Simulation summary

According to r2SCAN+U+rVV10, V2InCs3Cl9 (C2/m) has an average QTAIM atomic volume of Cs of 37.0 Å^3, an average QTAIM atomic volume of In of 24.8 Å^3, an average QTAIM atomic volume of V of 10.5 Å^3 and an average QTAIM atomic volume of Cl of 29.9 Å^3.

According to r2SCAN+rVV10, UAg5Cl12 (P-1) has a silver 4d density of states at the Fermi energy per eV per silver atom of 0.38, a uranium 6d density of states at the Fermi energy per eV per uranium atom of 0.004, a uranium 5f density of states at the Fermi energy per eV per uranium atom of 0.040 and a chlorine 3p density of states at the Fermi energy per eV per chlorine atom of 0.21.

At the r2SCAN meta-GGA level, Hf8C3N2 (C2/m) shows a perceptual lightness L* of 75, a colour parameter a* of -1, a b* value of 5 and a chroma in the CIE L*a*b* colour space of 5.

According to r2SCAN meta-GGA, AuCa6N3Br2 (P-3m1) has a ΔE_hull of 7 meV atom⁻¹, a cohesive energy of 4.14 eV atom⁻¹, a density ρ of 4.36 g/cm³ and a formation energy per atom including spin-orbit coupling of -1.384 eV atom⁻¹.

According to r2SCAN meta-GGA, NiPrSb2 (P4/nmm) has an absorptive part of the interband relative permittivity at 0.5 eV of 91, an absorptive part of the interband relative permittivity at 0.75 eV of 49, an absorptive part of the interband relative permittivity at 1 eV of 32, an absorptive part of the interband relative permittivity at 1.25 eV of 23, an absorptive part of the interband relative permittivity at 1.5 eV of 14 and an absorptive part of the interband relative permittivity at 2 eV of 10.

At the r2SCAN shifted to the HSE06 gap level, RuAsTe (P21) shows a long-wavelength index of refraction of 4.12, a high-frequency relative permittivity of 17.0, a n at 589 nm of 5.01, a Δn (long-wavelength limit) of 0.218, a birefringence Δn at 589 nm of 0.258 and an E_onset (direct absorption, α = 1/μm) of 1.72 eV.

At the r2SCAN meta-GGA level, SnPt3Ba2O12 (Cm) shows a per-atom electron population of the occupied Sn(5p) states of 0.9, a centroid of the occupied Sn 5p PDOS (E_F = 0) of -4.11 eV, a per-atom electron population of the occupied O(2p) states of 4.9 and a centroid of the occupied O 2p PDOS (E_F = 0) of -2.92 eV.

According to r2SCAN meta-GGA, Mg2Ir5SiB2 (P4/mbm) has an unscreened intraband plasma energy of 3.99 eV, a smallest principal Drude plasma energy ħω_p of 3.33 eV, a solar absorptance of an opaque sample of 51 %, a daylight transmittance of a 10 nm film of 29 %, a width of the hyperbolic frequency range of 0.00 eV and an average interband ε₂ between 800 and 2500 nm of 22.